[r²SCAN+rVV10] TlBiFe2O5 [P4/mmm]: energy of formation = -1.41 eV per atom
[r2SCAN] K4MnN3 [P-1]: energy of formation = -0.26 eV per atom
[r²SCAN+rVV10] Ag4PbHgO4 [C2]: energy of formation = -0.42 eV per atom
[r²SCAN+rVV10] Gd2Mn2I [P63/mmc]: energy of formation = -0.47 eV per atom
[r2SCAN] 3R β-copper thiocyanate: energy of formation = 0.14 eV per atom
[r2SCAN] Pd3Cu4 [R-3m]: energy of formation = 0.06 eV per atom
[r²SCAN+rVV10] K2CuMnCl6 [Pbam]: energy of formation = -1.69 eV per atom
[r2SCAN] HfPdGe [Pnma]: energy of formation = -0.86 eV per atom
[PBE] IrCuB [Fddd]: energy of formation = -0.13 eV per atom
[r²SCAN+rVV10] cubic perovskite AgNiF3: energy of formation = -1.82 eV per atom
[r²SCAN+rVV10] Th2AsI2 [R-3m]: energy of formation = -1.42 eV per atom
[HSE06] La2SnSe3 [P-4m2]: energy of formation = -1.79 eV per atom
[r2SCAN] lanthanum copper oxytelluride [P4/nmm]: energy of formation = -2.08 eV per atom
[r2SCAN] TlIrF6 [R-3m]: energy of formation = -1.83 eV per atom
[HSE06+D3] CoO [P63/mmc]: energy of formation = -1.42 eV per atom [measured: CoO (Fm-3m): formation enthalpy -237.9 kJ/mol]
[r2SCAN] Cs2Ba2BiI3 [R-3m]: energy of formation = -1.68 eV per atom